First-principles data

We ran HSE on Ag2 Hf1 Zr1(110) (P4mm) (film 4.8 angstroms in thickness) (remark: doubtful: it includes the strain energy of another functional's geometry) and found that its surface energy is 1.61 J/m².
When Sc1 Ta4 V7 (P2/m) (large pair separation) is calculated with GGA-PBEsol, the interaction energy of the pair (negative for attraction) is -0.044 eV.
We ran r²SCAN on a neutral As interstitial in FeZrAs2 (P4/nmm) (32-atom cell, from the pure elements) and found that its formation energy is 4.74 eV.
We ran HSE on a (100) thin film of As2 Cu2 Sr1 (roughly 11 angstroms thick, using the ordered phase's crystallographic axes, outermost copper atoms replaced by palladium) and found that its theoretical band gap is 0.00 eV.
When a neutral Sn-on-Ag antisite (SnAg) (site 1 of 3) in Ag3 In4 Sn1 (P3m1) (supercell size: 32 atoms, reference: pure elements) is calculated with PET-OMat-S (machine-learned potential), the formation energy is -0.10 eV.
We ran r2SCAN+rVV10 on Sn8Te5S3 (Cm) and found that its density is 5.846 g/cm³, its mean distance to the nearest neighbour is 2.746 Å, its lattice constant a is 9.475 Å, its lattice constant b is 8.509 Å, its lattice constant c is 11.87 Å and its β of the conventional cell is 90.25 °.
We ran r2SCAN+SOC on a Si dopant on an Al site (SiAl) (next to 9 Al and 3 Mo) in Al5 Mo1 (R3̄c) (site fraction 1/40) and found that its density of states within about 0.4 eV of the Fermi level is 0.268 states/eV per atom.
When a neutral K-site vacancy (VK) in K₂SiH₆ (potassium hexahydridosilicate) (P3̄m1) (54-atom supercell) is calculated with LDA, the theoretical widest gap near the Fermi level is 1.367 eV and the theoretical gap between filled and empty levels is 0.000 eV.
When Cd1 K2 P2 Rb2(112̄0) (R3̄m) (film 14.5 angstroms in thickness) is calculated with r2SCAN+D3(BJ), the ionization energy is 2.73 eV.
When an Au dopant on a Mg site (AuMg) in La2 Mg1 Mo1 O6 (C2/m) (site fraction 1/4) is calculated with HSE, the density of states within about 0.4 eV of the Fermi level is 0.066 states/eV per atom, the spin polarisation near the Fermi level is 100 %, the net spin moment of the cell is 7 μB and the largest spin moment on one atom is 1.120 μB.
When a free-standing 2D crystal of Mo3 Nb2 S7 Se3 is calculated with r2SCAN+D3(BJ) (remark: doubtful), the electron affinity is 5.85 eV.
We ran HSE on Bi1 Mg5(101̄0) (P6̄2m) (film 9.6 angstroms in thickness) (remark: doubtful: it includes the strain energy of another functional's geometry) and found that its surface energy is 0.69 J/m².